Calculations on Nb3B3C [Cmcm, No. 63] (r2SCAN structure, axes c < a < b) with r²SCAN + SOC + Boltzmann transport with a constant mean free path (remark: the same calculation in r2SCAN missed its lab check; so anisotropic that a polycrystal's value can lie far from the mean) yield a 295 K Hall concentration (unsigned, from the mean Hall coefficient) of 1.57 ×10²² cm⁻³ and a μ_H/λ at 295 K (mean free path λ in nm) of 2.36 cm2/V·s.
Calculations on HfCuGe2 [P4/nmm, No. 129] (r2SCAN structure) with r²SCAN + SOC + Boltzmann transport with a constant mean free path (remark: the same calculation in r2SCAN missed its lab check) yield a 295 K Hall concentration (unsigned, from the mean Hall coefficient) of 1.49 ×10²² cm⁻³ and a μ_H/λ at 295 K (mean free path λ in nm) of 2.97 cm2/V·s.
Calculations on Pt5TlSi [P4/mmm] (r2SCAN structure) with r²SCAN + Boltzmann transport with a constant mean free path (remark: this method missed its lab check) yield a 295 K Hall concentration (unsigned, from the mean Hall coefficient) of 1.23 ×10²² cm⁻³ and a μ_H/λ at 295 K (mean free path λ in nm) of 3.58 cm2/V·s.
With LAK + Boltzmann transport with a constant mean free path, we obtain for Sc5Rh2In4 [Pbam, No. 55] (r2SCAN structure, axes c < a < b) (remark: the same calculation in r2SCAN missed its lab check; so anisotropic that a polycrystal's value can lie far from the mean) a 295 K Hall concentration (unsigned, from the mean Hall coefficient) of 3.77 ×10²² cm⁻³ and a μ_H/λ at 295 K (mean free path λ in nm) of 0.734 cm2/V·s.
With r²SCAN + Boltzmann transport with a constant mean free path, we obtain for ScPdGe [P-62m] (r2SCAN structure) (remark: this method missed its lab check; the bands' parts of the mean Hall coefficient nearly cancel, so unequal scattering could change even its sign) a 295 K Hall concentration (unsigned, from the mean Hall coefficient) of 12.1 ×10²² cm⁻³ and a μ_H/λ at 295 K (mean free path λ in nm) of 0.353 cm2/V·s.
With HSE06 + Boltzmann transport with a constant mean free path, we obtain for Y5Ir2 [C2/c, No. 15] (r2SCAN structure, axes b < c < a) (remark: the same calculation in r2SCAN missed its lab check) a 295 K Hall concentration (unsigned, from the mean Hall coefficient) of 5.04 ×10²² cm⁻³ and a μ_H/λ at 295 K (mean free path λ in nm) of 0.327 cm2/V·s.
Calculations on α-Ta5Si3 [I4/mcm] (r2SCAN structure) with r²SCAN + SOC + Boltzmann transport with a constant mean free path (remark: the same calculation in r2SCAN missed its lab check) yield a 295 K Hall concentration (unsigned, from the mean Hall coefficient) of 1.31 ×10²² cm⁻³ and a μ_H/λ at 295 K (mean free path λ in nm) of 2.60 cm2/V·s.
With PBEsol + Boltzmann transport with a constant mean free path, we obtain for YOsB2 [Pnma, No. 62] (r2SCAN structure, axes b < a < c) (remark: the same calculation in r2SCAN missed its lab check) a 295 K Hall concentration (unsigned, from the mean Hall coefficient) of 5.80 ×10²² cm⁻³ and a μ_H/λ at 295 K (mean free path λ in nm) of 0.355 cm2/V·s.
With r²SCAN + Boltzmann transport with a constant mean free path, we obtain for LaNi4Si [Cmmm, No. 65] (r2SCAN structure, axes c < a < b) (remark: this method missed its lab check) a 295 K Hall concentration (unsigned, from the mean Hall coefficient) of 5.74 ×10²² cm⁻³ and a μ_H/λ at 295 K (mean free path λ in nm) of 0.879 cm2/V·s.
Calculations on PtPb4 [P4/nbm, No. 125] (r2SCAN structure) with HSE06 + Boltzmann transport with a constant mean free path (remark: the same calculation in r2SCAN missed its lab check; the mean Hall coefficient's sign depends on the scattering that is assumed) yield a 295 K Hall concentration (unsigned, from the mean Hall coefficient) of 1.94 ×10²² cm⁻³ and a μ_H/λ at 295 K (mean free path λ in nm) of 2.10 cm2/V·s.
With HSE06 + Boltzmann transport with a constant mean free path, we obtain for LaIr3B2 [P6/mmm] (r2SCAN structure) (remark: the same calculation in r2SCAN missed its lab check; so anisotropic that a polycrystal's value can lie far from the mean) a 295 K Hall concentration (unsigned, from the mean Hall coefficient) of 2.80 ×10²² cm⁻³ and a μ_H/λ at 295 K (mean free path λ in nm) of 0.998 cm2/V·s.
With HSE06 + Boltzmann transport with a constant mean free path, we obtain for hexagonal RhB (r2SCAN structure) (remark: the same calculation in r2SCAN missed its lab check) a 295 K Hall concentration (unsigned, from the mean Hall coefficient) of 5.11 ×10²² cm⁻³ and a μ_H/λ at 295 K (mean free path λ in nm) of 0.623 cm2/V·s.
With LAK + Boltzmann transport with a constant mean free path, we obtain for Ca3Au4 [R-3] (r2SCAN structure) (remark: the same calculation in r2SCAN missed its lab check) a 295 K Hall concentration (unsigned, from the mean Hall coefficient) of 1.90 ×10²² cm⁻³ and a μ_H/λ at 295 K (mean free path λ in nm) of 1.45 cm2/V·s.
Calculations on La2IrIn8 [P4/mmm, No. 123] (r2SCAN structure) with r²SCAN + SOC + Boltzmann transport with a constant mean free path (remark: the same calculation in r2SCAN missed its lab check; so anisotropic that a polycrystal's value can lie far from the mean) yield a 295 K Hall concentration (unsigned, from the mean Hall coefficient) of 1.70 ×10²² cm⁻³ and a μ_H/λ at 295 K (mean free path λ in nm) of 1.94 cm2/V·s.
Calculations on BaNi2P4 [I4/mmm] (r2SCAN structure) with r²SCAN + SOC + Boltzmann transport with a constant mean free path (remark: the same calculation in r2SCAN missed its lab check) yield a 295 K Hall concentration (unsigned, from the mean Hall coefficient) of 1.27 ×10²² cm⁻³ and a μ_H/λ at 295 K (mean free path λ in nm) of 2.57 cm2/V·s.
Calculations on Ba3Sn5 [Cmcm, No. 63] (r2SCAN structure, axes b < a < c) with HSE06 + Boltzmann transport with a constant mean free path (remark: the same calculation in r2SCAN missed its lab check) yield a 295 K Hall concentration (unsigned, from the mean Hall coefficient) of 1.74 ×10²² cm⁻³ and a μ_H/λ at 295 K (mean free path λ in nm) of 0.892 cm2/V·s.
Calculations on C15 Al2Ca [Fd-3m, No. 227] (r2SCAN structure) with PBEsol + Boltzmann transport with a constant mean free path (remark: the same calculation in r2SCAN missed its lab check) yield a 295 K Hall concentration (unsigned, from the mean Hall coefficient) of 1.99 ×10²² cm⁻³ and a μ_H/λ at 295 K (mean free path λ in nm) of 2.75 cm2/V·s.
Calculations on La2Rh7 [R-3m, No. 166] (r2SCAN structure) with PBEsol + Boltzmann transport with a constant mean free path (remark: the same calculation in r2SCAN missed its lab check; so anisotropic that a polycrystal's value can lie far from the mean) yield a 295 K Hall concentration (unsigned, from the mean Hall coefficient) of 7.11 ×10²² cm⁻³ and a μ_H/λ at 295 K (mean free path λ in nm) of 0.639 cm2/V·s.
Calculations on B2 HfRu (r2SCAN structure) with LAK + Boltzmann transport with a constant mean free path (remark: the same calculation in r2SCAN missed its lab check) yield a 295 K Hall concentration (unsigned, from the mean Hall coefficient) of 1.30 ×10²² cm⁻³ and a μ_H/λ at 295 K (mean free path λ in nm) of 1.89 cm2/V·s.
With HSE06 + Boltzmann transport with a constant mean free path, we obtain for BaPtGe3 [I4mm, No. 107] (r2SCAN structure) (remark: the same calculation in r2SCAN missed its lab check) a 295 K Hall concentration (unsigned, from the mean Hall coefficient) of 4.46 ×10²² cm⁻³ and a μ_H/λ at 295 K (mean free path λ in nm) of 0.778 cm2/V·s.
With r²SCAN + Boltzmann transport with a constant mean free path, we obtain for YPb2 [Cmcm, No. 63] (r2SCAN structure, axes c < a < b) (remark: this method missed its lab check; the bands' parts of the mean Hall coefficient nearly cancel, so unequal scattering could change even its sign) a 295 K Hall concentration (unsigned, from the mean Hall coefficient) of 21.1 ×10²² cm⁻³ and a μ_H/λ at 295 K (mean free path λ in nm) of 0.194 cm2/V·s.
Calculations on ZrCuSn [Pnma, No. 62] (r2SCAN structure, axes b < a < c) with PBEsol + Boltzmann transport with a constant mean free path (remark: the same calculation in r2SCAN missed its lab check; so anisotropic that a polycrystal's value can lie far from the mean) yield a 295 K Hall concentration (unsigned, from the mean Hall coefficient) of 1.21 ×10²² cm⁻³ and a μ_H/λ at 295 K (mean free path λ in nm) of 2.41 cm2/V·s.
Calculations on NaSi6 [Cmcm, No. 63] (r2SCAN structure, axes a < b < c) with r²SCAN + Boltzmann transport with a constant mean free path (remark: this method missed its lab check; so anisotropic that a polycrystal's value can lie far from the mean) yield a 295 K Hall concentration (unsigned, from the mean Hall coefficient) of 1.02 ×10²² cm⁻³ and a μ_H/λ at 295 K (mean free path λ in nm) of 2.66 cm2/V·s.
Calculations on B2 ScRh (r2SCAN structure) with LAK + Boltzmann transport with a constant mean free path (remark: the same calculation in r2SCAN missed its lab check) yield a 295 K Hall concentration (unsigned, from the mean Hall coefficient) of 3.35 ×10²² cm⁻³ and a μ_H/λ at 295 K (mean free path λ in nm) of 0.959 cm2/V·s.